When the band of the bend of OH bonded to Si (the higher in wavenumber of 2 such; one mode per cell) at the reacting site after the step O-HfI3* + NH3 → O-HfI2(NH2)* + HI (earlier: HfI4 binds at O-H and loses I as HI) on Q³ α-cristobalite SiO2(101) surface (4.9 SiOH nm⁻²) (cell area 1.6 nm²) is calculated with r2SCAN+rVV10 (remark: such values missed their lab check in r2SCAN+rVV10; the product may have lower forms), the harmonic vibrational wavenumber ν̃ is 1126 cm^-1 and the harmonic frequency with H replaced by D is 833 cm^-1.